We ran HSE06 on W2ZnS4 (Fd-3m, No. 227) and found that its formation enthalpy is -0.33 eV atom⁻¹.
We ran PBEsol on KLuRuH6 (F-43m, No. 216) and found that its formation enthalpy is -0.41 eV atom⁻¹.
We ran AM05 on C7Si (R3m, No. 160) (remark: doubtful: it includes the strain energy of another functional's geometry) and found that its formation enthalpy is 0.35 eV atom⁻¹.
When ZrSe (P63/mmc) is calculated with RPA@r2SCAN (remark: doubtful: it includes the strain energy of another functional's geometry), the formation enthalpy is -1.47 eV atom⁻¹.